First-principles data

According to PET-OMat-S (machine-learned potential), Sn<sub>4</sub>Zr<sub>4</sub>CN (#12) has an atomic volume of 19.7 Å³ per atom.